DFT results

With optB88-vdW//r2SCAN+rVV10, we obtain for Hf(NO3)4 adsorbed on a full inhibitor layer of butanethiol (bound by BuSH + OH* → C4H9S* + H2O; 3.3 per nm²), less one molecule per cell, on amorphous HfO2 film surface with an areal OH density of 6.7/nm² (cell footprint 1.19 nm²) (remark: not checked against measurements; one patch of a glass that a learned potential made) a molecular adsorption energy (negative if bound) of -1.79 eV.